Calculated properties

r²SCAN ΔSCF on r²SCAN+rVV10 geometries predicts that a surface Ru atom (bonded to 6 Al and 4 Ru, and to N of the adsorbate; 0.2 Å above the adsorbate-free surface's top heavy atom) beside reacted N2O (split into N2 (on Ru) and O (on Al and Ru)) on clean (110)-oriented RuAl surface (coverage 1.00 per nm²) (remark: its lab check passed, but had no case like this; other products may be lower) has a core-level Ru 3d5/2 binding-energy shift (relative to the substrate's own line) of 0.47 eV, an initial-state part of the Ru 3d5/2 shift (relative to the substrate's own line) of 0.42 eV and a final-state (screening) part of the Ru 3d5/2 shift (relative to the substrate's own line) of 0.05 eV.